Simulation summary

Task: estimate the HSE06 result for spinel CuRh<sub>2</sub>S<sub>4</sub> (remark: doubtful: the average over energy may be far from the value at the Fermi level itself, and can even change the other way).
Answer: D(E) averaged from about 0.4 eV below to about 0.4 eV above E<sub>F</sub> 0.395 states/eV per atom

Task: estimate the PBEsol result for ReSnTeS<sub>2</sub>Se in #8.
Answer: D(E) averaged from about 0.4 eV below to about 0.4 eV above E<sub>F</sub> 0.413 states/eV per atom

Task: estimate the PBEsol result for Sn<sub>9</sub>Si<sub>2</sub>C in #156.
Answer: D(E) averaged from about 0.4 eV below to about 0.4 eV above E<sub>F</sub> 0.224 states/eV per atom

Task: estimate the PBEsol result for La<sub>2</sub>FePdGe<sub>4</sub> in #38 (ISPIN = 1).
Answer: D(E) averaged from about 0.4 eV below to about 0.4 eV above E<sub>F</sub> 0.774 states/eV per atom and energy relative to the ferromagnetically initialized state 3.32 meV per Fe atom